Te2Se (No. 186), 2D form, 2 layers thick by r2SCAN+D4 => cleavage energy 0.3 J m⁻²
NiRu7 (P-6m2) by r2SCAN => E_f 0.1 eV atom⁻¹
Ca-Cu-Al compound Ca2Cu3Al (No. 194) by LDA => computed energy band gap 0.0 eV
tantalum niobium molybdenum sulfide (Ta3NbMoS10) (No. 8) by r2SCAN+SOC (remark: doubtful: the average over energy may be far from the value at the Fermi level itself, and can even change the other way) => density of electronic states g(E) within roughly 0.4 eV on either side of the Fermi level 0.502 states/eV per atom
platinum selenide (PtSe) (No. 84), neutral Se-on-Pt antisite defect (SePt) (site 1 of 3), 32 atoms per supercell by r2SCAN => computed E_LUMO − E_HOMO 0.000 eV
Co3Al2Si (P4/mmm), (110) surface, 3.9 Å film by HSE06 => magnetization M 0.7 μB per atom
Fe-Ir compound Fe2Ir (No. 63) by PET-OMat-S (machine-learned potential) (remark: not the ground state) => lowest ω_opt(Γ) (< 0 if imaginary) 96.62 1/cm
calcium ruthenium hydride (Ca2RuH6) (No. 225) by HSE06 => atomic volume 10 Å³ per atom
Si2CGe (Pmc21), Al substituting for Si (site 1 of 4), 1 in 16 by r2SCAN+SOC (remark: doubtful: it includes the strain energy of another functional's geometry) => energy of substitution -0.8 eV
cadmium zinc sulfide (CdZn2S3) (No. 157), (10-10) surface plane, t_film = 5.8 Å by BLYP+D3 => electron affinity χ 3.1 eV
Pt5S4Se3Te3 (No. 156), neutral Te vacancy (VTe) (site 2 of 3), 45 atoms per supercell by HSE06+D3(BJ) (remark: doubtful: the average over energy may be far from the value at the Fermi level itself, and can even change the other way) => density of electronic states g(E) within roughly 0.4 eV on either side of the Fermi level 0.175 states/eV per atom
Pt-Pd-Cu compound Pt8PdCu2 (No. 12), (001) surface plane, t_film = 11.8 Å by v2-sregTM => E_vac − E_F 5.2 eV
Pt3In (C2/m), Ge substituting for In, 1 in 8 by HSE06 => energy of substitution 0.8 eV
WMoSi2 (P4mm), (110) surface, 8.9 Å film by optB86b-vdW => E_vac − E_F 4.7 eV
YPtGa4 (Cmcm), (110) surface, 8.1 Å film by r2SCAN => surface energy 1.2 J m⁻²
Mg-Hf-Zn compound MgHfZn2 (No. 225), (110) surface plane, t_film = 4.6 Å by PBEsol => E_vac − E_F 3.9 eV
Ta-Ru compound Ta4Ru (No. 87), (100) surface plane, t_film = 10.8 Å by mBEEF => density of electronic states g(E) within roughly 0.2 eV on either side of the Fermi level 0.697 states/eV per atom
Mo3S5Te, Se substituting for S (SeS) (site 3 of 5) in a sheet, 1 in every 15 substituted by LDA (remark: doubtful) => VBM depth below vacuum 5.3 eV
Nb5Si3 (pentaniobium trisilicide) (No. 69), Mg substituting for Nb (MgNb) (11-fold site), 1 in every 20 substituted by HSE06 => density of electronic states g(E) within roughly 0.4 eV on either side of the Fermi level 0.282 states/eV per atom
Y-Au-Ga compound YAu3Ga2 (No. 2), neutral Ga interstitial (Ga_i), 24 atoms per supercell by SOGGA => density of electronic states g(E) within roughly 0.4 eV on either side of the Fermi level 0.343 states/eV per atom
magnesium cobalt oxide (MgCoO3) (No. 148), F substituting for O (FO), 1 in every 24 substituted by PBEsol => net spin magnetic moment per cell 7 Bohr magnetons, largest local magnetic moment (spin contribution) 0.683 Bohr magnetons
InSn3 (I4/mmm), (100) surface, 4.7 Å film by r2SCAN => E_vac − E_F 4.4 eV
silver mercury aluminum sulfide (AgHg2AlS4) (No. 121), (100) surface plane, t_film = 5.8 Å by PBEsol => computed energy band gap 2.0 eV
Ti-Au-Al compound Ti3AuAl2 (No. 123), neutral Al-on-Au antisite defect (AlAu), 24 atoms per supercell by HSE06 => density of electronic states g(E) within roughly 0.4 eV on either side of the Fermi level 0.644 states/eV per atom